Computed values

Calculations on Sr₁₀N₄SeS₃ (P1, triclinic) with rev-vdW-DF2 yield a mean electron effective mass of 0.26 electron masses.
With LDA, we obtain for AlGaS₂ (Cm, monoclinic) (remark: doubtful) a mean electron effective mass of 0.49 electron masses.
With LDA, we obtain for Cu6SnMoS8 (F-43m) (+1.8% shear strain between [110] and [001]) (remark: doubtful: the differences between the cells may be largely numerical noise or rounding) a mean electron effective mass of 0.19 electron masses.
Calculations on Ba₃La₃InO₉ (R3, rhombohedral) with WC yield a mean electron effective mass of 0.47 electron masses.